Simulation summary

Task: estimate the r2SCAN result for Nb₂Sc₆C₇ [#225].
Answer: modulus of rigidity (G) 130 GPa and tensile modulus 315 GPa

Task: estimate the r2SCAN result for HfCuCsS₃ [#63].
Answer: modulus of rigidity (G) 30 GPa and tensile modulus 73 GPa

Task: estimate the r2SCAN+rVV10 result for BiAl₂Sb [#160].
Answer: modulus of rigidity (G) 29 GPa and tensile modulus 73 GPa

Q: What does r2SCAN give for In₁₇Li₃N₁₈ [#6]?
A: The modulus of rigidity (G) is 56 GPa and the tensile modulus is 146 GPa.

Q: What does LDA give for La3RuIr2In3 [P-62m]?
A: The modulus of rigidity (G) is 30 GPa and the tensile modulus is 83 GPa.

Q: What does r2SCAN give for Nb₃Sc₆C₈ [#162]?
A: The modulus of rigidity (G) is 136 GPa and the tensile modulus is 327 GPa.

Task: estimate the r2SCAN result for H₃O₅LiS [#33].
Answer: modulus of rigidity (G) 16 GPa and tensile modulus 41 GPa

Q: What does r2SCAN give for GdLaSiO₅ [#14]?
A: The modulus of rigidity (G) is 58 GPa and the tensile modulus is 153 GPa.